First-principles data

[r2SCAN] monoclinic SrMg2Si2 (P2_1/m): number of electrons in occupied 3p states per Si atom = 4.0, band center ε_3p − EF of occupied Si states = -2.34 eV